Pca2_1 Hf₀.₅Zr₀.₅O₂ (010) slab in vacuum (7 cation layers), adsorbate-free, polar along c, Hf and Zr ordered in alternate layers by HSE06 on r²SCAN+rVV10 geometries (remark: not checked against measurements; the k-mesh can miss a band edge) => ionization energy of the surface with the higher vacuum level 8.11 eV, ionization potential (IP) at the face with the lower vacuum level 8.04 eV, E_EA on the high-vacuum-level side of the film 3.12 eV, electron affinity of the surface with the lower vacuum level 3.05 eV, computed band gap (counting any surface states) 4.99 eV
a free-standing (111) film of 5 cation layers cut from polar orthorhombic (Pca21) ZrO2, polar axis c, with 4 × (O replaced by 2 F) on each face per 46 Å² cell by one-shot HSE06 on r²SCAN+rVV10 orbitals and geometries (remark: this method missed its lab check; the k-mesh can miss a band edge) => ionization energy (IE) from the bulk VBM at the face with positive polarization charge 9.28 eV, IP (bulk VBM, P⁻ surface) 9.96 eV
(100)-cut slab of B1-ZnO (Fm-3m) with 4 cationic layers and vacuum on both sides, before adsorption by one-shot HSE06 on r²SCAN+rVV10 orbitals and geometries (remark: not checked against measurements; the k-mesh can miss a band edge) => ionisation energy I (mean of top and bottom faces) 6.20 eV, electron affinity averaged over both surfaces 3.68 eV, computed band gap (counting any surface states) 2.52 eV
Pca2_1 HfO₂ (100) slab in vacuum (8 cation layers), c as the polar axis, 2 O removed from each side per 25 Å² cell, 2 F added for every O removed by one-shot HSE06 on r²SCAN+rVV10 orbitals and geometries (remark: not checked against measurements; the k-mesh can miss a band edge) => ionisation energy I (mean of top and bottom faces) 10.29 eV, electron affinity averaged over both surfaces 3.99 eV, computed band gap (counting any surface states) 6.30 eV
Pca2_1 HfO₂ (001) slab in vacuum (6 cation layers), P along [001], 1×2 supercell, 2 each of OH⁻ on the (+) polar surface and H⁺ on the (−) polar surface, Hf-site doping with 2 Lu plus 1 O vacancy per 52 Å² supercell, Lu in cation layer 1 counted from the (+) surface by r²SCAN+rVV10 (remark: not checked against measurements; includes a lasting rearrangement of the host; sensitive to the arrangement of H; the k-mesh can miss a band edge; 4f levels left out) => IP of the P+ surface 6.64 eV, IP (P⁻ surface) 5.65 eV, electron affinity E_vac − E_C on the side with positive bound polarization charge 2.64 eV, electron affinity (negative polarization face) 1.65 eV, computed band gap (counting any surface states) 4.00 eV
unsupported w-AlN(112̄0) film (P6_3mc, 10 cation layers), H₂O adsorbed on both faces, 1 per 27 Å² on each by one-shot HSE06 on r²SCAN+rVV10 orbitals and geometries (remark: this method missed its lab check; sensitive to the arrangement of H; the k-mesh can miss a band edge) => average bulk-referenced IP of the two surfaces 6.93 eV
a free-standing (11-20) film of 6 cation layers cut from α (corundum, R-3c) Al2O3, indexed on a 4.8 × 4.8 × 13.0 Å cell, with 5 H2O taken up on each face per 36 Å² cell by r²SCAN+rVV10 (remark: the same calculation in HSE06 missed its lab check; some molecules are loosely bound and turn easily; sensitive to the arrangement of H; the k-mesh can miss a band edge) => average bulk-referenced IP of the two surfaces 7.32 eV
(210)-cut slab of B1-MgO (Fm-3m) with 16 cationic layers and vacuum on both sides, before adsorption by one-shot HSE06 on r²SCAN+rVV10 orbitals and geometries (remark: not checked against measurements; the k-mesh can miss a band edge) => ionisation energy I (mean of top and bottom faces) 6.40 eV, electron affinity averaged over both surfaces 1.64 eV, computed band gap (counting any surface states) 4.77 eV
β-Ga₂O₃ film (C2/m phase, (2̄01) orientation, free-standing, 2 cation layers), Miller indices referred to a 12.2 × 3.0 × 5.8 Å cell, clean surface by HSE06 on r²SCAN+rVV10 geometries (remark: not checked against measurements; the film left that phase as it relaxed, and what it became depends on the search; the k-mesh can miss a band edge) => ionization energy of the surface with the higher vacuum level 9.10 eV, ionization potential (IP) at the face with the lower vacuum level 7.74 eV, E_EA on the high-vacuum-level side of the film 5.32 eV, electron affinity of the surface with the lower vacuum level 3.96 eV, computed band gap (counting any surface states) 3.78 eV
a free-standing (01-11) film of 6 cation layers cut from hexagonal (P-3m1) La2O3, indexed on a 3.9 × 3.9 × 6.1 Å cell, 2×1 cell, with 5 HF taken up on each face per 55 Å² cell by one-shot HSE06 on r²SCAN+rVV10 orbitals and geometries (remark: not checked against measurements; sensitive to the arrangement of H; the k-mesh can miss a band edge) => ionisation energy I (mean of top and bottom faces) 6.74 eV, electron affinity averaged over both surfaces 1.16 eV, computed band gap (counting any surface states) 5.58 eV
a free-standing (001) film of 6 cation layers cut from anatase (I41/amd) TiO2, bare by HSE06 on r²SCAN+rVV10 geometries (remark: this method missed its lab check; the k-mesh can miss a band edge) => average bulk-referenced IP of the two surfaces 7.92 eV
a free-standing (100) film of 6 cation layers cut from polar orthorhombic (Pca21) ZrO2, polar axis c, 1×2 cell, bare, doped with 1 Si for Zr per 51 Å² cell, dopants in the middle layers by one-shot HSE06 on r²SCAN+rVV10 orbitals and geometries (remark: not checked against measurements; includes the doped film's leaving its phase; the k-mesh can miss a band edge) => ionization energy of the surface with the higher vacuum level 8.40 eV, ionization potential (IP) at the face with the lower vacuum level 8.36 eV, E_EA on the high-vacuum-level side of the film 3.25 eV, electron affinity of the surface with the lower vacuum level 3.21 eV, computed band gap (counting any surface states) 5.15 eV